Calculated properties

Mn$_3$Al$_2$B$_2$ in #65, spins ferromagnetic / DFT-r2SCAN (remark: doubtful) / formation energy -0.34 eV per atom
SrWF$_6$ in #225 / DFT-PBEsol / formation energy -2.87 eV per atom